Simulation summary

With G0W0 from r2SCAN, with spin-orbit coupling where it matters, averaged at 300 K, over all directions, we obtain for ZnSiAsP (I212121) a mean electron mass by G0W0 of 0.408 mₑ.

Calculations on Ag2HgGeTeSe3 (Cm, no. 8) (start: HSE06, carriers: electrons) with G0W0 from HSE06, with spin-orbit coupling where it matters, averaged at 300 K yield a mean electron mass by G0W0 of 0.09 mₑ.

Calculations on ordered AgIn0.5Ga0.5S2 (I-4, no. 82) with G0W0 from r2SCAN, with spin-orbit coupling where it matters, averaged at 300 K, over all directions yield a mean electron mass by G0W0 of 0.179 mₑ.

With G0W0 from r2SCAN, with spin-orbit coupling where it matters, averaged at 300 K, over all directions, we obtain for CdAu2GeS4 (Pna21, no. 33) a mean electron mass by G0W0 of 0.657 mₑ.

With G0W0 from HSE06, with spin-orbit coupling where it matters, averaged at 300 K, over all directions, we obtain for orthorhombic La2TiO5 (start: HSE06, carriers: electrons) a mean electron mass by G0W0 of 2.30 mₑ.

With G0W0 from r2SCAN, with spin-orbit coupling where it matters, averaged at 300 K, over all directions, we obtain for ordered ZnTe0.2Se0.8 (I-4m2, no. 119) a mean electron mass by G0W0 of 0.14 mₑ.

Calculations on Ba2La3Ti3NbO15 (P3c1) with G0W0 from r2SCAN, with spin-orbit coupling where it matters, averaged at 300 K, over all directions yield a mean electron mass by G0W0 of 2.969 mₑ.

With G0W0 from r2SCAN, with spin-orbit coupling where it matters, averaged at 300 K, over all directions, we obtain for Ag2ZnSiSe4 (I-4) a mean electron mass by G0W0 of 0.149 mₑ.